{"formula": "Ga2AlInS6", "sg": "R3", "xc": "PBEsol+D3(BJ)", "mixing energy relative to GaAlS3 and GaInS3 in the R-3 structure [meV atom⁻¹]": 12.90}